Task: estimate the r²SCAN+rVV10 result for Cu3Au-type TiZn3.
Answer: DOS within ~0.2 eV of E_F 0.739 states/eV per atom and Fermi velocity averaged over the Fermi surface 3.780 10⁵ m/s

Q: What does PW91 give for monoclinic Ge2SiN4 [Pm, #6] (+2% [010] uniaxial strain)?
A: The conduction-band effective mass is 0.34 m0.

Task: estimate the vdW-DF-cx result for trigonal NaLiNbSe2 [P3m1, #156].
Answer: mean atomic volume 22.1 Å^3/atom

Task: estimate the PBEsol result for monoclinic Ti2PdCoSi4 [Pm, #6] (P = 3 GPa).
Answer: computed band-gap energy 0.00 eV